A neutral V(Pt) center in Y₂PtAl₆Ge₄ in R3̄m (52-atom host supercell) was studied in SOGGA11, where its density of states within about 0.4 eV of the Fermi energy equals 0.251 states/eV per atom. A neutral Sb vacancy (site 5 of 6) in Ga2Al2AsSb3 in Cm (48-atom cell) was studied in r2SCAN meta-GGA, where its mean outward relaxation of the nearest neighbours around the defect equals -0.481 angstrom and its largest displacement magnitude among host-lattice atoms equals 0.634 angstrom.